Simulation summary

GGA-PBEsol gives theta-aluminium oxide (0 0 1) (16.4 Å thin film) an average nearest-neighbor distance of 1.774 angstrom, a distance between the top and bottom atomic planes of the slab of 15.36 angstrom and a shortest nearest-neighbor distance of 1.708 angstrom. HSE06@PBE gives the (001) surface of rutile HfO2 in P42/mnm (8.1 Å film) a calculated bandgap of 4.8 eV. In the lab, bulk HfO2 (phase not stated) shows a band gap of 5.65 eV (indirect). GGA-PBE predicts that HfN2OTi2 (1 1 0) in I4mm (8.7 Å thin film) (remark: doubtful: it includes the strain energy of another functional's geometry) has a specific surface energy of 1.1 J m⁻². PET-OMat-S (machine-learned potential) predicts that Ga substituting for Si (next to 4 Co) in Co3NiSi8 in Pmmm (1 in 16) has a substitutional energy of 0.6 eV. PET-OMat-S (machine-learned potential) predicts that Hg on the Al site (Hg_{Al}) (next to 8 Al and 4 Ta) in Al6NbTa in P4/mmm (substitution level 1/24) has a substitutional energy of 1.5 eV. GGA-PBEsol predicts that Al3As2Sb (11-20) in P3m1 (10.3 Å thin film) has a calculated bandgap of 0.5 eV. GGA-PBE gives a neutral vacant Si site (Vac_{Si}) in HfPtSi in Pnma (simulation box of 24 atoms) an average outward breathing displacement of the defect's nearest neighbours of -0.071 angstrom and a largest displacement magnitude among host-lattice atoms of 0.155 angstrom. PET-MAD-S 1.6 (machine-learned potential) gives Au3CuSn4 in C2/m a mean atomic volume of 22 A^3/atom. HSE06@PBE predicts that a sheet of 3R-MoS2 in R3m (1 layer) (remark: doubtful: the step to a band edge, which was taken from another method's bands, may not hold here) has an electron affinity χ of 3.7 eV. When MoS2 (P63/mmc) is measured, the electron affinity is 4 eV. SevenNet-l3i5 (machine-learned potential) predicts that SnS2 (tin(IV) sulfide) in Fd-3m has a formation enthalpy of -0.4 eV per atom. When SnS2 (hexagonal, P-3m1) is measured, the formation enthalpy is -153.6 kJ/mol (298.15 K). DFT-LDA predicts that a neutral Se-on-Te antisite in Sc2SeTe2 in P-6m2 (35-atom cell) (remark: doubtful) has a mean density of states in a window of roughly ±0.4 eV centred on E_F of 0.128 states/eV per atom. DFT-LDA gives AlN (aluminium nitride) in Fm-3m a direction-averaged optical dielectric constant of 5.048, a direction-averaged n(0) of 2.247 and a Δn (n_e − n_o) of 0.000. Experimentally, AlN (P63mc) has an electronic permittivity of 4.6 and a refractive index of 2.1 (infrared). rev-vdW-DF2 gives the neutral Te self-interstitial (Te_{i}) in Mo3Se2Te6W in Pmm2 (24-atom cell, chemical potentials of the pure elements) a ΔE_f of 3.4 eV. GGA-PBE gives LuRuS2 (11-20) in R-3m (7.7 Å thin film) a specific surface energy of 0.7 J m⁻². PET-OMat-S (machine-learned potential) gives BiGe2NbSbTa in Imm2 a formation enthalpy of -0.1 eV per atom. r²SCAN gives AsGaInSb in R3m a mean density of states in a window of roughly ±0.2 eV centred on E_F of 0.072 states/eV per atom.